Computed values

## cubic SnTiO3 (Pm-3m)
GGA-PBEsol results
calculated minimum direct energy gap: 1.039 eV

## HgGa2S4 (mercury thiogallate) (No. 40), (001) plane strained biaxially by +2.4%
HSE06@PBE results
calculated minimum direct energy gap: 1.581 eV
experiment: unstrained HgGa2S4 (I-4): smallest direct gap = 2.84 eV